Task: estimate the PBE+D3(BJ) result for a nanosheet of ordered GaSe0.5S0.5 (space group #156) (1 monolayer).
Answer: cleavage energy 0.30 J/m2

Q: What does rVV10 give for a nanosheet of ordered W0.5Mo0.5O3 (space group #38) (2 monolayers)?
A: The cleavage energy is 0.45 J/m2.